Calculations on an ordered monolayer of the carboxylic acid C13H26O2 (R-COOH → RCOO* + ½ H2, R = dodecyl) on adsorbate-free Ni(111) surface (3.85 molecules per nm², 1 per cell) with BEEF-vdW on rev-vdW-DF2 geometries (remark: not checked against measurements; uncertain by about 0.2 μB) yield a FM slab spin moment difference, coated minus uncoated of 0.1 μB per molecule.